Computed values

Crystal; Symmetry; Functional; Mean interatomic distance between aluminum and its 4 nearest neighbouring atoms [Å]; Mean interatomic distance between gallium and its 4 nearest neighbouring atoms [Å]
Ca2AlGa3Te8; Pm; DFT-r2SCAN; 2.637; 2.642